| crystal | space group | system | theory | result |
|---|---|---|---|---|
| CaScAu4 | - | (110) thin film, about 10 Å thick, with Ag for the outermost Au | HSE06 | work function φ 3.5 eV |
| Sr3CoC3P3 | P63/m, No. 176 | - | HSE06 | effective mass of electrons 0.50 m_0 |